First-principles data

formula & case & functional & remark & result \\
\hline
bimolecular gas-phase abstraction step CF$_3$ + SiH$_2$Cl$_2$ → CHF$_3$ + SiHCl$_2$ & - & r2SCAN-D4//ωB97X-D3(BJ) & - & molar reaction enthalpy Δ$_r$H at T = 298 K -56.3 kJ/mol \\
the gas-phase reaction SiH3(NEt2) + H2O → SiH2(NEt2)(OH) + H2 & - & CCSD(T)//PBE0-D3(BJ) & - & ΔH(298 K) of reaction -98.8 kJ/mol \\
gas-phase reaction W(NtBu)2(NMe2)2 + H2O → W(NtBu)2(NMe2)(OH) + HNMe2 & - & ωB97M(2)//PBE0-D3(BJ) & not checked against measurements & ΔH(298 K) of reaction -10.5 kJ/mol \\
gas-phase reaction HfCl3(NHiPr) → HfCl3(NH2) + propene & - & ωB97M-V//PBE0-D3(BJ) & not checked against measurements & ΔH(298 K) of reaction 74.1 kJ/mol; Gibbs free energy of reaction at 298 K and 1 bar 16 kJ/mol; Gibbs free energy of reaction at 500 K and 1 bar -25 kJ/mol; Gibbs free energy of reaction at 700 K and 1 bar -67 kJ/mol \\
gas-phase reaction Ru(Me-amd)2(CO)2 → Ru(Me-amd)(CO)2 + Me-amd & Me-amd: N,N'-dimethylacetamidinate & rev-vdW-DF2//PBE0-D3(BJ) & not checked against measurements & enthalpy change for the reaction at 298 K 313.2 kJ/mol \\
gas-phase reaction Hf(NEt2)(OMe)3 → Hf(NHEt)(OMe)3 + C2H4 & - & r2SCAN-D4//PBE0-D3(BJ) & not checked against measurements & ΔH(298 K) of reaction 81.2 kJ/mol \\
the gas-phase ligand exchange Ir(CH2CHCH2)(CO)3 + AlH3 → IrH(CO)3 + AlH2(CH2CHCH2) & - & PBE0-D3(BJ)//ωB97X-D3(BJ) & not checked against measurements & molar reaction enthalpy Δ$_r$H at T = 298 K -12.6 kJ/mol \\
gas-phase reaction cyclo[C(CHCH3)CHCHCHCH] → cyclo[C(CCH2)CHCHCHCH] + H2 & - & CCSD(T)//PBE0-D3(BJ) & not checked against measurements & enthalpy change for the reaction at 298 K 173.8 kJ/mol \\
gas-phase reaction BiH2(OiPr) → BiH2(OH) + propene & - & CCSD(T)//PBE0-D3(BJ) & not checked against measurements & ΔH(298 K) of reaction 63.8 kJ/mol \\
gas-phase reaction ZnH(NEtMe) → Zn + HNEtMe & - & ωB97M(2)//PBE0-D3(BJ) & not checked against measurements & ΔH(298 K) of reaction 5.3 kJ/mol \\
gas-phase protolysis ZnCl2 + HN(CH3)2 → Zn(N(CH3)2)Cl + HCl & - & ωB97M-V//ωB97X-D3(BJ) & - & molar reaction enthalpy Δ$_r$H at T = 298 K 114.0 kJ/mol; ΔG$_r$ at 1 bar and 100 °C 114.8 kJ/mol; ΔG$_r$ at 1 bar and 200 °C 115.2 kJ/mol; ΔG$_r$ at 1 bar and 300 °C 115.6 kJ/mol; ΔG$_r$ at 1 bar and 400 °C 115.9 kJ/mol \\
the gas-phase ligand exchange MoCl4 + Si2H6 → MoHCl3 + SiH3SiH2Cl & - & CCSD(T)//ωB97X-D3(BJ) & not checked against measurements & molar reaction enthalpy Δ$_r$H at T = 298 K 17.5 kJ/mol \\
gas-phase reaction MoI4 → MoI3 + I & - & PBE0-D3(BJ) & not checked against measurements & enthalpy change for the reaction at 298 K 221.4 kJ/mol; ΔS at 298 K and 1 bar 145 J/(mol K) \\
gas-phase reaction Si(CH3)3(OCH(CH2N(CH3)2)(CH3)) → CH3N(CH3)CH2CHCH2 + Si(CH3)3(OH) & - & rev-vdW-DF2//PBE0-D3(BJ) & not checked against measurements & enthalpy change for the reaction at 298 K 62.6 kJ/mol \\
ligand redistribution AlH(CH$_3$)$_2$(g) + BCl$_3$(g) → AlH(CH$_3$)Cl(g) + BCl$_2$CH$_3$(g) & - & PBE0-D3(BJ)//ωB97X-D3(BJ) & not checked against measurements & molar reaction enthalpy Δ$_r$H at T = 298 K -108.1 kJ/mol \\
gas-phase reaction AsH2(tBu) + NH3 → AsH(tBu)(NH2) + H2 & - & PBE0-D3(BJ) & not checked against measurements & ΔH(298 K) of reaction 41.0 kJ/mol; reaction entropy change at 298 K, 1 bar -29 J/(mol K) \\